{"formula": "H₂* + F* → HF* + H* on Ru(0001) predosed to 11.8 F per nm²", "case": "cell cross-section 1.02 nm^2", "xc": "optB88-vdW//rev-vdW-DF2", "remark": "the same calculation in rev-vdW-DF2 missed its lab check on clean surfaces' barriers; an adsorbed state may be short-lived", "reverse activation barrier from the separately adsorbed products [eV]": 1.79}